{"formula": "ScZrPSe", "sg": "R3m", "case": "(11-20) surface, 7.3 Å film", "xc": "PBEsol", "mean density of states in a window of roughly ±0.2 eV centred on E_F [states/eV per atom]": 0.564}
{"formula": "Ni1 Pt3", "case": "film with its surfaces parallel to the (100) planes, ca. 8 Å thick, outermost nickel exchanged for vanadium", "xc": "WC", "mean density of states in a window of roughly ±0.2 eV centred on E_F [states/eV per atom]": 1.228, "maximum atom-resolved spin moment [μ_B]": 0.814}
{"formula": "(100) Ge4 Mo1 Ru1 surface", "sg": "P2_1/m", "case": "6.3-Å-thick slab", "xc": "PBEsol", "mean density of states in a window of roughly ±0.2 eV centred on E_F [states/eV per atom]": 0.683}
{"formula": "CuTiGe", "sg": "I4/mmm", "case": "(001) surface, 13.0 Å film", "xc": "HSE12", "mean density of states in a window of roughly ±0.2 eV centred on E_F [states/eV per atom]": 0.348}
{"formula": "Cu2 Pd1 Pt1", "case": "film with its surfaces parallel to the (110) planes, approximately 8 Å thick", "xc": "HSEsol", "mean density of states in a window of roughly ±0.2 eV centred on E_F [states/eV per atom]": 0.619}
{"formula": "MoCu", "sg": "P4/mmm", "case": "(110) surface, 3.6 Å film", "xc": "MS1", "mean density of states in a window of roughly ±0.2 eV centred on E_F [states/eV per atom]": 0.626}
{"formula": "Mo1 Te4 V1", "sg": "Cm", "case": "isolated sheet, 1-layer slab", "xc": "LDA", "remark": "doubtful", "mean density of states in a window of roughly ±0.2 eV centred on E_F [states/eV per atom]": 0.468}
{"formula": "Ru1 Sn1 Ti1 V1", "sg": "F-43m", "xc": "r²SCAN", "mean density of states in a window of roughly ±0.2 eV centred on E_F [states/eV per atom]": 0.097, "spin polarization ratio near the Fermi energy [%]": -75.32, "maximum atom-resolved spin moment [μ_B]": 2.536}